second intermediate in the aqueous cleavage of the Zr-O bond of Zr(OH)3-OZr(OH)3 (a cluster model of ZrO2) by F⁻, 1 further explicit water, etchant at 1 mol/L, a path on which the metal first binds the new group; at this point: with the bond whole and a new group other than water on the metal | B3LYP-D4/C-PCM | interatomic distance r(Zr-O) for the bond to the departing group 2.168 Å | d(Zr–F) of the new bond 2.018 Å | entering group–reaction centre–leaving group bond angle 176 °
C2H4 adsorbed on bare β-Si3N4(0001), coverage 0.67 per nm², intact | HSE06-D3//r²SCAN+rVV10 (remark: not checked against measurements; the surface is metastable, as it has a lower form) | ΔE_ads (negative means binding) -2.87 eV